First-principles data

We ran DFT-PBEsol on PdTe in No. 131 and found that its resistivity times mean free path, ρλ (in the basal plane) is 51.02 10⁻¹⁶ Ω m² and its resistivity times mean free path, ρλ (along c) is 39.69 10⁻¹⁶ Ω m².
When In₂Au₂Sb in No. 164 (-1.5% uniaxial strain along [11-20]) is calculated with DFT-r2SCAN, the density of states within about 0.2 eV of the Fermi level is 0.372 states/eV per atom.